Crystal  Case  Method  Remark  Result
reaction Ni(iPr-amd)2* → Ni(CH3CH(CH3)NC(CH2)NCH(CH3)CH3)(iPr-amd)* + H* on Ni/Si-terminated NiSi(111) precovered with 2.6 Si per nm²  1.54 nm² cell, iPr-amd: N,N'-diisopropylacetamidinate  r²SCAN+rVV10//rev-vdW-DF2  the same calculation in rev-vdW-DF2 missed its lab check on clean surfaces' barriers; the surface itself rearranges; the layer rearranges into a higher form than its reference, and a lower one may exist  forward barrier Ea,fwd, referenced to the adsorbed reactant 2.52 eV
surface reaction N2H4* → NH2NH* + H* over Ru(0001) in the presence of 1.9 adsorbed acac groups per nm²  1.59 nm² cell, acac: acetylacetonate  r²SCAN+rVV10//rev-vdW-DF2  the same calculation in rev-vdW-DF2 missed its lab check on clean surfaces' barriers; the barrier may be far too high, as the path may not begin at the reactant's lowest pose  forward barrier Ea,fwd, referenced to the adsorbed reactant 1.58 eV; ETS − E(separately adsorbed products) 1.50 eV
AlClF2(a) → AlF2(a) + Cl(a) on the Al-terminated (110) face of Al3Ta  -  optB88-vdW//rev-vdW-DF2  the same calculation in rev-vdW-DF2 missed its lab check  forward barrier Ea,fwd, referenced to the adsorbed reactant 0.77 eV; ETS relative to the gas-phase reactant -1.69 eV
reaction CO* → C* + O* on Ru/Si-terminated CsCl-type RuSi(110)  -  rev-vdW-DF2  this method missed its lab check; a much lower path may exist  forward barrier Ea,fwd, referenced to the adsorbed reactant 2.82 eV; ETS relative to the gas-phase reactant 1.05 eV
reaction NH* → H* + N* on Sc/Si-terminated ScSi(010) (axes c < a < b)  -  r²SCAN+rVV10//rev-vdW-DF2  the same calculation in rev-vdW-DF2 missed its lab check; the program warned about an electronic state  forward barrier Ea,fwd, referenced to the adsorbed reactant 1.42 eV
the reaction Al(C2H5)(EtCp)* → Al(EtCp)* + C2H5* on Al-terminated RuAl(100)  -  RPBE//rev-vdW-DF2  -  forward barrier Ea,fwd, referenced to the adsorbed reactant 0.24 eV
SiFN(CH3)2(a) → N(CH3)2(a) + SiF(a) at the Si-terminated Mo3Si(110) surface  -  r²SCAN+rVV10//rev-vdW-DF2  the same calculation in rev-vdW-DF2 missed its lab check  forward barrier Ea,fwd, referenced to the adsorbed reactant 0.74 eV
the reaction Hf(NH)I2* → HfNI2* + H* on Hf/N-terminated HfN(100)  -  rev-vdW-DF2  this method missed its lab check; the program warned about an electronic state; the barrier may be too low, as DFT didn't follow the whole path  forward barrier Ea,fwd, referenced to the adsorbed reactant 0.95 eV
the reaction CH4* → CH3* + H* on N-terminated ε-TaN(10-11)  -  optB88-vdW//rev-vdW-DF2  the same calculation in rev-vdW-DF2 missed its lab check  forward barrier Ea,fwd, referenced to the adsorbed reactant 0.35 eV; ETS relative to the gas-phase reactant -0.11 eV
elementary step CH3CHOH* + * → CH2CHOH* + H* on Ir(111)  -  r²SCAN+rVV10//rev-vdW-DF2  the same calculation in rev-vdW-DF2 missed its lab check  forward barrier Ea,fwd, referenced to the adsorbed reactant 0.53 eV
Ir(CH2CHCH2)(CO)2* decomposition to Ir(CO)2* + CH2CHCH2* on an Si-terminated IrSi(011) slab with axes labelled so that b < a < c  -  r²SCAN+rVV10//rev-vdW-DF2  the same calculation in rev-vdW-DF2 missed its lab check  forward barrier Ea,fwd, referenced to the adsorbed reactant 0.13 eV
the reaction Mo(NH)Cl4* → Mo(NH)Cl3* + Cl* on Mo/N-terminated β-Mo2N(001)  -  r²SCAN+rVV10//rev-vdW-DF2  the same calculation in rev-vdW-DF2 missed its lab check  forward barrier Ea,fwd, referenced to the adsorbed reactant 0.22 eV